Simulation summary

Calculations on an In atom (bonded to 6 O; 3.08 Å from the defect) at interstitial H (charge -1; as a hydroxyl; nearest metals Ga at 2.4 Å, Zn at 2.5 Å, Zn at 2.5 Å, In at 2.6 Å and In at 3.1 Å) in low-density amorphous structure of InGaZnO$_4$ at 5.24 grams per cubic centimetre with r²SCAN (remark: such values missed their lab check, which had only other elements; a learned potential made the glass; metals trap two of the electrons, and in HSE06 such forms are almost never as stable as charge +1; includes a lasting rearrangement of the glass) yield a quadrupole coupling C_Q of ¹¹⁵In of -184 MHz and a field-gradient asymmetry η of 0.82.